Computed values

Formula  Space group  Case  Functional  Remark  Result
Ge3SiO8  P3221  P on Si's site  r2SCAN with HSE06 band edges  further charges may be stable  unpaired electrons (charge +1) 0.00; unpaired electrons (charge 0) 1
alpha-W2La2O9 (010)  -  terminated by 2 O, with La beneath, from the bulk band edges  HSE  -  electron affinity 3.11 eV